Computed values

Formula, Symmetry, System, Method, Remark, Result
wurtzite AlN, P63mc, "interstitial Al, net spin 1 μB at charge 0 and 0 μB at charge -1, in a metastable form at charge -1", HISS, such values missed their lab check, "relaxation energy (charge 0, from the geometry of charge -1) 0.92 eV; Huang Rhys factor (charge 0, from the geometry of charge -1) 18; effective phonon energy (charge 0, along the 0/-1 configuration coordinate) 45 meV; relaxation energy (charge -1, from the geometry of charge 0) 0.82 eV; Huang Rhys factor (charge -1, from the geometry of charge 0) 16; effective phonon energy (charge -1, along the 0/-1 configuration coordinate) 44 meV"
β-Ga2O3, C2/m, "Re on Ga's site, on the Ga site with 6 O neighbours at a mean 2.00 Å, net spin 0 μB at charge +4 and 1 μB at charge +3, in a metastable form at charge +4", DD-r²SCAN, such values missed their lab check, "relaxation energy (charge +4, from the geometry of charge +3) 1.12 eV; Huang Rhys factor (charge +4, from the geometry of charge +3) 34; effective phonon energy (charge +4, along the +4/+3 configuration coordinate) 28 meV; relaxation energy (charge +3, from the geometry of charge +4) 1.28 eV; Huang Rhys factor (charge +3, from the geometry of charge +4) 35; effective phonon energy (charge +3, along the +4/+3 configuration coordinate) 31 meV"